formula, symmetry, case, method, remark, result
reaction Cu(P(CH3)3)(acac)(g) + Al(CH3)3(g) → Cu(s) + Al(acac)(CH3)2(g) + P(CH3)3(g) + CH3(g), -, acac: acetylacetonate, optB88-vdW//rev-vdW-DF2, "this method missed its lab check, putting depositions too far uphill", electronic reaction energy -0.59 eV; reaction free energy with each gas at 1 bar (200 °C) -1.18 eV; reaction free energy with each gas at 1 bar (300 °C) -1.28 eV; reaction free energy with each gas at 1 bar (400 °C) -1.39 eV
the reaction Si3H8* → SiH3SiH2SiH2* + H* on Si-terminated C54-TiSi2(111) precovered with 4.4 CH3CH(CH3)O per nm², -, 1.36 nm² cell, r2SCAN+rVV10//rev-vdW-DF2, "the same calculation in rev-vdW-DF2 missed its lab check on clean surfaces' barriers; the layer has a lower arrangement that the search missed; the saddle has no imaginary mode on a rigid slab; the surface itself rearranges; counts from the reactant's rearranged layer; the top may be too high, as its layer is in a higher form than the reactant's; the search may have missed a lower arrangement of the layer; the barrier may be too low, as DFT didn't follow the whole path; it binds differently on the clean surface", "energy of the transition state less that on the clean surface, both relative to the gas 2.18 eV"
a-InZnO (In:Zn = 2:1), -, "O atom (bonded to 3 In and 1 Zn; 3.85 Å from the defect) at interstitial H (charge +1; as a hydroxyl; nearest metals In at 2.7 Å, In at 2.8 Å, Zn at 2.8 Å, In at 2.9 Å and In at 3.1 Å)", r2SCAN, such values missed their lab check; a learned potential made the glass, quadrupole coupling C_Q of ¹⁷O -1.21 MHz; field-gradient asymmetry η 0.87
amorphous In-Ga-Zn oxide (In:Ga:Zn = 2:1:2), -, "O atom (bonded to 2 Ga and 2 Zn at 1.91 to 2.16 Å), defect-free, quenched sample 7", HSE06 on r2SCAN geometries, such values missed their lab check; a learned potential made the glass, quadrupole coupling C_Q of ¹⁷O 1.64 MHz
ferroelectric orthorhombic hafnium oxide, -, "H-Ti pair (Hᵢ–Ti_{Hf}), charge 0, spin 1/2, about C1 symmetry, nucleus: Hf with 7 O at 2.04 to 2.23 Å, 3.32 Å from the atom with the most spin", PBEsol on HSE06 geometries, the electron may be partly the host's own, net spin on the atom (in its Voronoi cell) 0.007 electrons
an extra F atom in amorphous Ti42C17N41, -, "in one cell, at the most stable site, with nearby atoms Ti 1.96, Ti 2.03, N 2.52 Å away, without zero-point energy", PBEsol on rescaled r2SCAN geometries, not checked against measurements; a learned potential made the glass, "solution energy at the most stable site (per atom, from F2 gas) -4.18 eV"
cubic diamond (carbon), -, "substitutional Co impurity (Co_{C}), charge -2, spin 3/2, about Td symmetry, nucleus: C with 4 C at 1.54 Å, 3.56 Å from the atom with the most spin, mean of 6 alike", r2SCAN on HSE06 geometries, in a test radical the isotropic part was over 25% off the all-electron value, isotropic ¹³C hyperfine coupling a -0.56 MHz; axial ¹³C hyperfine coupling b (A∥ = a + 2b) 0.36 MHz
clean (110) surface of tantalum, -, "C atom (in C2H6Ga; bonded to 3 H and Ga) of the adsorbed product of the step GaMe3 → GaMe2* + Me*, coverage 0.81 × 10¹⁴ cm⁻²", PBEsol ΔSCF on r2SCAN+rVV10 geometries, "its lab check passed, but had no case like this; the product may have lower forms", "core-level C 1s binding energy (from the Fermi level, calibrated to one measured line) 283.67 eV"
a-InZnO (In:Zn = 5:1), -, "13 O atoms (those within 4 Å of the defect) at an O vacancy (charge +2; the missing O was bonded to 2 In and 2 Zn; nearest metals Zn at 2.3 Å, In at 2.4 Å, In at 2.4 Å, Zn at 2.7 Å and In at 3.8 Å)", r2SCAN, "not checked against measurements; a learned potential made the glass; without the cell's charged background, about 0.2 eV higher per unit of positive charge", mean initial-state O 1s binding-energy shift (relative to the same atoms without the defect) 0.34 eV
Ir(CH₂CHCH₂)(CO)₃ on NH-precovered Ir(111) (5.6 NH/nm²), -, cell cross-section 1.61 nm^2, rev-vdW-DF2, "this method missed its lab check on clean surfaces; a bond is so stretched that an adsorbate may be little more than its pieces; a ligand is bound by another atom than usual; the layer rearranges into a higher form than its reference, and a lower one may exist; an adsorbed state may be short-lived; the layer has a lower arrangement that the search missed; the search may have missed a lower arrangement of the layer", adsorption energy (negative if bound) -2.81 eV
a parallel bilayer of MoSi2N4 in AbBcBbA BcCaCcB stacking, -, "at -2% biaxial strain, sites lettered from the bottom, anions in capitals", r2SCAN+rVV10, not checked against measurements, interlayer spacing between the facing atomic planes 2.999 Å; electrostatic potential step (vacuum above minus below) 103.0 mV; interlayer shear mode of rigid layers 17.2 cm-1; interlayer breathing mode of rigid layers 33.4 cm-1; mean electrostatic potential at the upper layer's atoms minus the lower's 100.1 mV; electron transfer from the lower layer to the upper -2.04 ×10¹² cm⁻²
Ta(NH₃)I₅* → Ta(NH₂)(HI)I₄* on the N-terminated ε-TaN(101̄1) surface, -, -, harmonic transition-state theory on RPBE//rev-vdW-DF2, "the path may rise further; only an estimate, as no saddle converged; further bonds break past the saddle", log10 of the forward rate constant in s⁻¹ (200 °C) 1.2; log10 of the forward rate constant in s⁻¹ (300 °C) 3.5; log10 of the forward rate constant in s⁻¹ (400 °C) 5.2
Mg cluster with 4 atoms on Ti(0001), -, adsorbed without reacting with the surface, RPBE, "the same calculation in r2SCAN+rVV10 missed its lab check; a larger cell may hold a lower, longer shape; the slab's magnetism may be an artefact; the heaped form may be barely stable, or a saddle", energy of the heaped or upright form less the flat-lying form 1.04 eV
zircon-type ZrSiO₄, -, "P-N pair (P_{Si}–N_{O}), charge 0, atom: N with 1 P at 1.56 Å and 2 Zr at 2.12 to 2.23 Å, part of the defect", PBEsol ΔSCF on r2SCAN geometries, such values missed their lab check, core-level N 1s binding-energy shift (relative to N on O's site at charge -1) 1.12 eV
amorphous In-Ga oxide (In:Ga = 1:2), -, "Ga atom (bonded to 4 O; 3.23 Å from the defect) at interstitial H (charge -1; as H on metal; nearest metals Ga at 1.6 Å, Ga at 2.2 Å, Ga at 2.6 Å, In at 2.8 Å and Ga at 3.1 Å)", r2SCAN, such values missed their lab check; a learned potential made the glass; usually not the lowest form at this charge, quadrupole coupling C_Q of ⁷¹Ga 24.7 MHz; field-gradient asymmetry η 0.69
interstitial H near the interface of Al2O3 on In0.5Ga0.5As(110), -, "8.0 Å into the In0.5Ga0.5As from interface 2, the lower (110) face of In0.5Ga0.5As against Al2O3, bonded to 1 As at charge +1, bonded to 1 Ga at charge -1", HSE06, one site in one model, "net spin moment (charge state -1) 0.00 μB; length of the H atom's shortest bond, to Ga (charge state -1) 1.655 Å; intrinsic atomic orbital (IAO) charge of the H atom (charge state -1) -0.19 e"
CoSi, P213, "randomly placed interstitial O atoms, 12.0 per 100 lattice sites, begun with parallel moments, atoms at rest, averaged over directions, two spin channels in parallel", PBEsol + Kubo-Greenwood, "not checked against measurements; spin mixing could raise it; unreliable and perhaps mostly an artifact, as the method gives even the perfect crystal a sizable resistivity; the host has few or slow carriers, so it may be off severalfold; functionals differ widely on it; a cell changed shape, which a film might not allow; not fully relaxed", residual resistivity 348 μΩ cm; residual resistivity per defect concentration 29 μΩ cm per % of sites
gas-phase dissociative electron attachment e⁻ + S(OH)(OtBu) → S(OtBu)⁻ + OH, -, -, B2GP-PLYP-D3(BJ)//ωB97X-D3(BJ), not checked against measurements, thermochemical threshold energy at 0 K 1.46 eV
"Sb_2/TiO₂(110) (rutile, clean surface)", -, "lowest-energy isomer identified, without surface reaction", HSE06+D3(BJ)//r2SCAN+rVV10, the same calculation in r2SCAN+rVV10 missed its lab check; the program warned about an electronic state; depends on the slab's thickness, binding energy per atom against isolated adatoms (positive if bound) 1.34 eV; energy to detach one atom as an isolated adatom 2.69 eV
otherwise adsorbate-free GaSb(110) surface, -, "reaction Cl* → Cl(g) (desorption of a radical) at a surface Ga atom, an adjacent Sb free of adsorbates, cell area 1.58 nm²", HSE06-D3(BJ)//r2SCAN+rVV10, not checked against measurements; its electronic state is in doubt, desorption energy 2.79 eV
reactant complex of the gas-phase reaction Ru(C2H5)Cp(CO)2 + Si(OH)(OSiH3)3 → Ru(C2H5)(OH)(CO)2 + Si(OSiH3)3(cyclo[CHCHCHCHCH]), -, singlet; second reactant: a molecular model of a lone silanol; surface modeled: silica, PW6B95-D3(BJ)//ωB97X-D3(BJ), not checked against measurements, enthalpy at 298 K relative to the separated reactants -36.8 kJ/mol
a-GaZnO (Ga:Zn = 2:1), -, "Ga atom (bonded to 4 O; 2.96 Å from the defect) at interstitial H (charge -1; as a hydroxyl; nearest metals Ga at 2.5 Å, Zn at 2.6 Å, Ga at 2.7 Å, Zn at 2.7 Å and Zn at 2.9 Å)", HSE06 on r2SCAN geometries, such values missed their lab check; a learned potential made the glass; metals trap two of the electrons; includes a lasting rearrangement of the glass, quadrupole coupling C_Q of ⁷¹Ga 21.8 MHz
MoSi₂ (molybdenum disilicide), I4/mmm, Rh substitutional on Si (Rh_{Si}), RPBE on r2SCAN geometries, not checked against measurements; may not be converged with the cell's size, solution energy (against bulk Rh and bulk Si) 2.39 eV
Mo (molybdenum), Im3̄m, "pair of substitutional Ru and Cl atoms on the Mo sublattice, 108-site cell, d_pair = 3.25 Å, site-to-site distance 3.15 Å, 2 host neighbors in common", RPBE on rescaled r2SCAN geometries, the same calculation in r2SCAN missed its lab check on indium's pairs in Cu and Ag, binding energy (positive if they attract) 0.270 eV
hexagonal gallium nitride, -, "Si-Ca pair (Si_{Ga}–Ca_{Ga}), ground-state structure at each charge state q", HSE06, not checked against measurements, "relaxation volume (charge 0) 5.2 Å³; slope of the formation energy with tensile biaxial strain in the (001) plane (charge 0) -153 meV/%; slope of the formation energy with tensile strain under uniaxial stress along [100] (charge 0, minimum over orientations) -79 meV/%; slope of the formation energy with tensile strain under uniaxial stress along [100] (charge 0, maximum over orientations) -39 meV/%"
unsupported (211) nanosheet comprising 5 cationic layers of antipolar Pbca-Hf₀.₅Zr₀.₅O₂, -, "orientation given for a 10.0 Å × 5.2 Å × 5.1 Å cell, alternating hafnium and zirconium planes, biaxial strain ε = +1.5%, bare surfaces", r2SCAN+rVV10, not checked against measurements, "in-plane stress along the cell's 7.39 Å edge (of the equally strained bulk crystal, positive if tensile) 5.78 GPa; in-plane stress perpendicular to the cell's 7.39 Å edge (of the equally strained bulk crystal, positive if tensile) 5.99 GPa; in-plane shear stress magnitude along the cell's 7.39 Å edge (of the equally strained bulk crystal) 0.52 GPa"
gaseous CdS, -, name: cadmium monosulfide, G0W0@ωB97X-D3(BJ)//ωB97X-D3(BJ), -, "binding energy of occupied level 1 (counted from the highest, with levels of like energy grouped) 8.2 eV"
a-GaZnO (Ga:Zn = 1:1), -, "O atom (bonded to 3 Ga; 2.95 Å from the defect) at an O vacancy (charge +2; the missing O was bonded to 2 Ga and 1 Zn; nearest metals Ga at 1.9 Å, Zn at 2.0 Å, Ga at 2.7 Å, Ga at 3.3 Å and Zn at 3.4 Å)", r2SCAN, "not checked against measurements; a learned potential made the glass; without the cell's charged background, about 0.2 eV higher per unit of positive charge; with the core hole its sign may differ", initial-state O 1s binding-energy shift (relative to its element's mean in the defect-free film) 0.89 eV; initial-state O 1s binding-energy shift (relative to the same atom without the defect) 0.26 eV
hydroxylated (1̄11) face of monoclinic-phase ZrO₂ bearing 4.5 bridging OH groups per square nanometer, -, "surface Zr atom (bonded to 6 O, and to O of the adsorbate; 1.2 Å below the adsorbate-free surface's top heavy atom) beside adsorbed atomic O, coverage 0.75 × 10¹⁴ cm⁻²", HSE06 ΔSCF on r2SCAN+rVV10 geometries, "its lab check passed, but had no case like this; a bond of the surface opens; less sure for a transition metal in a compound", core-level Zr 3d5/2 binding-energy shift (relative to the substrate's own line) 0.54 eV
single H atom on free-standing 1L h-BN with a single B vacancy rimmed by 3 substitutional O atoms, -, as landed, HSE06-D3(BJ) on r2SCAN+rVV10 geometries, -, net spin moment 1 μB; calculated gap between the filled and empty levels at Γ (in a periodic sheet of 71 atoms) 5.54 eV
amorphous In-Ga-Zn-O (In:Ga:Zn = 2:1:3), -, "In atom (bonded to 5 O; to 6 O without the defect; 3.57 Å from the defect) at an O vacancy holding one H (charge -1; as H on metal; the missing O was bonded to 2 In and 1 Ga; nearest metals In at 1.9 Å, Ga at 1.9 Å, In at 2.4 Å, Zn at 2.6 Å and Zn at 3.3 Å)", r2SCAN, "such values missed their lab check, which had only other elements; a learned potential made the glass; it may ionize in a larger cell; metals trap two of the electrons, and in HSE06 such forms are almost never as stable as charge +1", quadrupole coupling C_Q of ¹¹⁵In 164 MHz; field-gradient asymmetry η 0.57
clean (0001) surface of ruthenium, -, "band of the C-C stretch of CH3 bonded to C (the 3rd highest in wavenumber of 4 such; one mode per cell) at the reacting site after the step SiH3(NiPr2) → SiH3* + NiPr2*, supercell cross-section 1.0 nm²", PBEsol, such values missed their lab check in r2SCAN+rVV10; the product may have lower forms, harmonic wavenumber 828 cm-1